{"compound": "gas-phase dissociation SiCl(OEt) → SiCl + OEt", "method": "B2GP-PLYP-D3(BJ)//ωB97X-D3(BJ)", "remark": "not checked against measurements; a structure keeps a stray imaginary mode", "bond dissociation energy (BDE) at 0 K [eV]": 4.81}
{"compound": "the gas-phase dissociation WHCl → WH + Cl", "method": "r2SCAN-D4//ωB97X-D3(BJ)", "remark": "not checked against measurements", "bond dissociation energy (BDE) at 0 K [eV]": 4.40}
{"compound": "gas-phase fragmentation of Sc(NH2) into atomic scandium and NH2", "method": "r2SCAN-D4//ωB97X-D3(BJ)", "remark": "not checked against measurements", "bond dissociation energy (BDE) at 0 K [eV]": 3.80}
{"compound": "gas-phase dissociation hmds → (CH3)2SiNSi(CH3)3 + CH3", "system": "parent molecule: bis(trimethylsilyl)aminyl radical", "method": "ωB97M-V//ωB97X-D3(BJ)", "remark": "not checked against measurements", "bond dissociation energy (BDE) at 0 K [eV]": 1.61}
{"compound": "RhI(CO)2 → RhI(CO) + CO (gas phase)", "method": "ωB97M-V//ωB97X-D3(BJ)", "remark": "not checked against measurements; unsure, as CCSD(T) disagrees; a ground state's spin is unsure", "bond dissociation energy (BDE) at 0 K [eV]": 1.67}
{"compound": "Bi(SH)2 → Bi(SH) + SH (gas phase)", "method": "PBE0-D3(BJ)//ωB97X-D3(BJ)", "remark": "not checked against measurements", "bond dissociation energy (BDE) at 0 K [eV]": 2.04}
{"compound": "gas-phase dissociation ZnCl2(NCMe) → ZnCl2 + MeCN", "system": "NCMe: acetonitrile", "method": "PBE0-D3(BJ)//ωB97X-D3(BJ)", "remark": "not checked against measurements", "bond dissociation energy (BDE) at 0 K [eV]": 0.62}
{"compound": "reaction WF4(OH)(g) → WF3(OH)(g) + F(g)", "method": "r2SCAN-D4//ωB97X-D3(BJ)", "remark": "not checked against measurements", "bond dissociation energy (BDE) at 0 K [eV]": 5.08}
{"compound": "the gas-phase dissociation GaCl3(NMe3) → GaCl3 + NMe3", "method": "r2SCAN-D4//ωB97X-D3(BJ)", "remark": "not checked against measurements", "bond dissociation energy (BDE) at 0 K [eV]": 1.65}
{"compound": "the gas-phase dissociation Pd(CO)4 → Pd(CO)3 + CO", "method": "ωB97M-V//ωB97X-D3(BJ)", "remark": "not checked against measurements", "bond dissociation energy (BDE) at 0 K [eV]": 0.36}
{"compound": "gas-phase fragmentation of As(CF3) into atomic arsenic and CF3", "method": "ωB97M-V//ωB97X-D3(BJ)", "remark": "not checked against measurements", "bond dissociation energy (BDE) at 0 K [eV]": 2.41}
{"compound": "the gas-phase dissociation iPr-amd → (CH3)2CHNC(CH3)NC(CH3)2 + H", "system": "parent molecule: the neutral radical of the N,N'-diisopropylacetamidinato ligand", "method": "PBE0-D3(BJ)//ωB97X-D3(BJ)", "remark": "not checked against measurements", "bond dissociation energy (BDE) at 0 K [eV]": 1.38}
{"compound": "gas-phase dissociation SiMe(NH2)3 → SiMe(NH2)2 + NH2", "method": "CCSD(T)//ωB97X-D3(BJ)", "remark": "not checked against measurements", "bond dissociation energy (BDE) at 0 K [eV]": 4.79}
{"compound": "gas-phase dissociation YH(NHMe)2 → YH(NHMe) + NHMe", "method": "ωB97M-V//ωB97X-D3(BJ)", "remark": "not checked against measurements", "bond dissociation energy (BDE) at 0 K [eV]": 3.96}
{"compound": "gas-phase dissociation SiMe2F2 → SiMeF2 + CH3", "method": "r2SCAN-D4//ωB97X-D3(BJ)", "remark": "not checked against measurements", "bond dissociation energy (BDE) at 0 K [eV]": 3.87}
{"compound": "gas-phase dissociation nBuNH2 → CH3CH2CH2CHNH2 + H", "system": "parent molecule: butylamine", "method": "PBE0-D3(BJ)//ωB97X-D3(BJ)", "remark": "not checked against measurements", "bond dissociation energy (BDE) at 0 K [eV]": 3.71}